DFT results

Within rev-vdW-DF2//r2SCAN+rVV10, the reaction O-H* + Ru(cymene)(chd) → O-Ru(chd)(cymene·H)* (Ru(cymene)(chd) = (1,3-cyclohexadiene)(p-cymene)ruthenium) on amorphous SiO$_2$ surface with an OH density of 4.1 nm⁻² (A = 1.45 nm² per cell) (remark: r2SCAN+rVV10 missed its lab check on barriers; a lower path may exist; one patch of a glass that a learned potential made; the adsorbed and transition states count from slightly different forms of the surface; the reference surface relaxed to a lower form; the slab has a lower form) is found to have an activation barrier (from the adsorbed state) of 1.39 eV. The reaction Cl* + H* → HCl(g) (recombinative desorption) at the two atoms of one dimer (Ge-Cl and Ge-H) on Ge(001)-2×1:H (otherwise fully H-covered) at −3.0% in-plane strain (A = 2.41 nm² per surface cell) was studied in HSE06-D3(BJ)//r2SCAN+rVV10 with a ωB97M-V cluster correction (remark: r2SCAN+rVV10 missed its lab check on barriers), where its activation barrier equals 1.98 eV, its reverse barrier (from the adsorbed products) equals 0.16 eV and its overall barrier (largest rise from any state to a later one, desorption included) equals 2.13 eV. The reaction BH3(g) + H* → BH2* + H2(g) (exchange with a surface group; the two bonds swap partners) at a surface Si atom on Si(110):H (A = 1.25 nm² per surface cell) was studied in ωB97M-V//r2SCAN+rVV10 with a CCSD(T) cluster correction (remark: not checked against measurements; a higher saddle may lie on the way; no saddle was found), where its activation barrier (from the adsorbed state) equals 0.73 eV. The reaction GeH4(g) + H* → GeH3* + H2(g) (exchange with a surface group; the molecule's Ge atom gives one of its own H atoms to the leaving group, and takes the surface's) at a surface Si atom on H-covered Si0.5Ge0.5(001)-2×1, strained to the lattice of Si (−2.0%) (2.36 nm² cell) was studied in RPBE//r2SCAN+rVV10 (remark: not checked against measurements; a lower path may exist; one random arrangement of the alloy), where its activation barrier (from the adsorbed state) equals 1.98 eV, its transition-state energy (relative to the separated reactants) equals 2.15 eV, its reverse barrier (from the adsorbed products) equals 2.16 eV and its overall barrier (largest rise from any state to a later one, desorption included) equals 2.15 eV. Within HSE06-D3(BJ)//r2SCAN+rVV10 with a CCSD(T) cluster correction, the etch step (*N)2(*NH)SiF + H2O(g) → (*N)(*NH)SiF(OH) + *NH (H2O breaking the Si-N back bond (to *N)) on β-Si$_3$N$_4$(0001) with OH and NH coverages of 6.0 and 6.0 nm⁻² (simulation cell of 1.50 nm²) (remark: r2SCAN+rVV10 missed its lab check on barriers; a higher saddle may lie on the way; the saddle covers only a later part of the step; the saddle may be that of another motion; the surface is metastable, as it has a lower form) is found to have an activation barrier (from the adsorbed state) of 1.93 eV and a transition-state energy (relative to the separated reactants) of 1.42 eV. The reaction O-H* + O-HfBr3* → (O)2HfBr2* + HBr (later ligand exchange; following O-H* + HfBr4 → O-HfBr3* + HBr; the grafted Hf is bonded to two O and one OH of the surface) on hydroxylated HfO$_2$ (monoclinic) (-111), 2.3 terminal + 2.3 bridging OH/nm^2 (A = 1.31 nm² per surface cell) was studied in rev-vdW-DF2//r2SCAN+rVV10 (remark: r2SCAN+rVV10 missed its lab check on barriers; a lower path may exist; other bonds change too; the saddle may be that of another motion), where its activation barrier equals 1.79 eV, its reverse barrier (from the adsorbed products) equals 0.10 eV and its overall barrier (largest rise from any state to a later one, desorption included) equals 2.21 eV. Within HSE06-D3(BJ)//r2SCAN+rVV10, the etch step *GeF + *O + HF(g) + H2O(g) → *GeF-F + *O-H + H2O(g) (HF splitting its H-F bond over GeF and O, with H2O as the proton's relay) on fluorinated rutile GeO$_2$(110) (5.6 terminal F/nm², 5.6 bridging F/nm²) (surface area of 1.07 nm² per cell) (remark: not checked against measurements; a higher saddle may lie on the way; other bonds change too; sensitive to the slab's thickness) is found to have an activation barrier (from the adsorbed state) of 1.94 eV, a transition-state energy (relative to the separated reactants) of 1.12 eV, a reverse barrier (from an intermediate) of 0.13 eV and an overall barrier (largest rise from any state to a later one, desorption included) of 1.99 eV.